| Compound | Space group | System | Functional | Mean density of states in a window of roughly ±0.2 eV centred on EF [states/eV per atom] |
|---|---|---|---|---|
| TiIr8 | I4/mmm | (110) surface, 17.2 Å film | DFT-r2SCAN | 1.107 |